Simulation summary

| compound | case | method | remark | result |
|---|---|---|---|---|
| 2-atom Mo cluster on TiN(111), with a full layer of O in the places of the next N, and H on one O in three | lowest-lying isomer found, unreacted with the support | r2SCAN+rVV10 | this method missed its lab check; an idealized termination | energy per atom relative to the bulk metal 3.67 eV; average energy per atom needed to remove all atoms of the cluster from the surface to vacuum as free atoms 2.31 eV |
| tetragonal P42/nmc Hf₀.₅Zr₀.₅O₂ with Bi substituting 18.8% of the cation sites and charge-compensating vacancies on 4.69% of the O sites | fully relaxed, single Hf₁₃Zr₁₃Bi₆O₆₁ SQS | r2SCAN+rVV10 | not checked against measurements; the tetragonal cell is distorted, and is tetragonal only on average | Hill-averaged bulk modulus 159 GPa; G_VRH 71 GPa |